{"compound": "Sr₂TiPbO₆", "space_group": "P4/mmm", "method": "HSE06", "calculated band gap [eV]": 1.2}